Simulation summary

We ran r²SCAN+rVV10 on aniline adsorbed on fluorinated monoclinic ZrO2(-111), with 18.0 F per nm² (associative (non-dissociative) adsorption at 0.75 nm⁻²) (remark: the surface is metastable, as it has a lower form; a bond of the surface opens) and found that its shortest bond from adsorbate N to surface Zr is 2.46 Å, its shortest hydrogen bond (N-H···F, from the adsorbate's H to the acceptor) is 2.02 Å, its largest change in C-N bond length on adsorption is 0.057 Å and its largest change in N-H bond length on adsorption is 0.013 Å.